DFT results

With DFT-r2SCAN, we obtain for LaNiBN in P4/nmm (+3% biaxial strain in the (100) plane, other dimensions held) a density of states N(E) averaged over approximately EF ± 0.2 eV of 0.455 states/eV per atom.
With DFT-r2SCAN, we obtain for Li2AgAl in F-43m a density of states N(E) averaged over approximately EF ± 0.2 eV of 0.306 states/eV per atom and an average vF of 10.52 10⁵ m/s.
With DFT-PBE, we obtain for IrRuGe₂ in Pmc2₁ a density of states N(E) averaged over approximately EF ± 0.2 eV of 0.436 states/eV per atom.
With DFT-r2SCAN, we obtain for NbP in F-43m a density of states N(E) averaged over approximately EF ± 0.2 eV of 1.033 states/eV per atom, an average vF of 3.118 10⁵ m/s and a total-energy difference E − E_I41md of 933.5 meV atom⁻¹.
With DFT-PBE, we obtain for RhCo₄ in I4/mmm a density of states N(E) averaged over approximately EF ± 0.2 eV of 1.252 states/eV per atom, a spin polarization ratio near the Fermi energy of -46.95 % and a maximum atom-resolved spin moment of 1.670 Bohr magnetons.
Calculations on AuAlV₂O₆ in Pmm2 (at 5 GPa) with DFT-PBEsol yield a density of states N(E) averaged over approximately EF ± 0.2 eV of 0.394 states/eV per atom.
With DFT-r2SCAN, we obtain for Cr₃Ge in Pm-3m (-0.75% biaxial strain in the (111) plane) a density of states N(E) averaged over approximately EF ± 0.2 eV of 1.111 states/eV per atom, an average vF of 2.755 10⁵ m/s, a strain energy of 1.857 meV atom⁻¹ and a ⟨σ∥⟩ (tension positive) of -3.164 GPa.
Calculations on NbWS₄ in Cm with DFT-PBEsol yield a density of states N(E) averaged over approximately EF ± 0.2 eV of 0.451 states/eV per atom.
With DFT-PBEsol, we obtain for HfTaCN in R3m a density of states N(E) averaged over approximately EF ± 0.2 eV of 0.289 states/eV per atom and an average vF of 7.845 10⁵ m/s.
Calculations on CoNiCuAl₃ in Amm2 (+4.5% shear strain between [100] and [001]) with optB88-vdW yield a density of states N(E) averaged over approximately EF ± 0.2 eV of 0.418 states/eV per atom.
Calculations on Sn₂C₃Si₃ in Cm (+1.5% uniaxial strain along [001]) with DFT-PBEsol yield a density of states N(E) averaged over approximately EF ± 0.2 eV of 0.185 states/eV per atom, a strain energy of 1.860 meV atom⁻¹ and a uniaxial stress (tension positive) of 2.251 GPa.
With DFT-PBEsol, we obtain for Fe2CoNi in P4/mmm (+1% uniaxial strain along [001]) a density of states N(E) averaged over approximately EF ± 0.2 eV of 1.199 states/eV per atom, an average vF of 2.285 10⁵ m/s, a spin polarization ratio near the Fermi energy of -76.19 %, a maximum atom-resolved spin moment of 2.667 Bohr magnetons, a strain energy of 0.208 meV atom⁻¹ and a uniaxial stress (tension positive) of 0.661 GPa.
Calculations on NiAs-type CrTe in P6₃/mmc (+1.2% biaxial strain in the (11-20) plane) with DFT (LDA) yield a density of states N(E) averaged over approximately EF ± 0.2 eV of 0.649 states/eV per atom, a spin polarization ratio near the Fermi energy of 36.89 %, a maximum atom-resolved spin moment of 3.788 Bohr magnetons, a strain energy of 1.315 meV atom⁻¹ and a ⟨σ∥⟩ (tension positive) of 1.058 GPa. As measured, unstrained CrTe (NiAs type, P63/mmc) has an ordered moment of 2.45 μB (for Cr).
With r2SCAN+rVV10, we obtain for YGa3Te4 in I422 a density of states N(E) averaged over approximately EF ± 0.2 eV of 0.331 states/eV per atom.
With DFT-PBE, we obtain for fluorite-type CoSi2 in Fm-3m a density of states N(E) averaged over approximately EF ± 0.2 eV of 0.349 states/eV per atom and an average vF of 7.433 10⁵ m/s.
With DFT-r2SCAN, we obtain for Ti₂ZrCN₂ in I4/mmm (-4.5% biaxial strain in the (110) plane) a density of states N(E) averaged over approximately EF ± 0.2 eV of 0.339 states/eV per atom, a strain energy of 101.4 meV atom⁻¹ and a ⟨σ∥⟩ (tension positive) of -37.24 GPa.
Calculations on Be₂Hf₂AlSb in P-6m2 with rVV10 yield a density of states N(E) averaged over approximately EF ± 0.2 eV of 0.158 states/eV per atom.
Calculations on TeSe₃ in P4/mmm (-0.8% uniaxial strain along [001]) with DFT (LDA) (remark: doubtful) yield a density of states N(E) averaged over approximately EF ± 0.2 eV of 0.485 states/eV per atom.
With DFT-PBEsol, we obtain for SrBiNO2 in I4/mcm (at 5 GPa) (remark: doubtful) a density of states N(E) averaged over approximately EF ± 0.2 eV of 0.321 states/eV per atom.
With DFT-r2SCAN, we obtain for NiGa₄ in I4/mmm a density of states N(E) averaged over approximately EF ± 0.2 eV of 0.399 states/eV per atom.
With PBE+SOC, we obtain for TiMoRu₂ in P4/mmm a density of states N(E) averaged over approximately EF ± 0.2 eV of 0.755 states/eV per atom and an average vF of 4.333 10⁵ m/s.
Calculations on NiCu in Pm-3m with DFT-PBE (remark: doubtful) yield a density of states N(E) averaged over approximately EF ± 0.2 eV of 1.264 states/eV per atom and a spin polarization ratio near the Fermi energy of -53.73 %.
With DFT-PBEsol, we obtain for siderite (FeCO₃) in R-3c (spins alternating (0001) planes) a density of states N(E) averaged over approximately EF ± 0.2 eV of 1.123 states/eV per atom, a maximum atom-resolved spin moment of 3.518 Bohr magnetons and an energy relative to the ferromagnetically initialized state of 19.33 meV per Fe atom. When FeCO3 (calcite type, R-3c) is measured, the ordered moment is 5 μB (for Fe, neutron diffraction).
With DFT-PBE, we obtain for CoV2 in Fm-3m a density of states N(E) averaged over approximately EF ± 0.2 eV of 1.675 states/eV per atom and an average vF of 2.395 10⁵ m/s.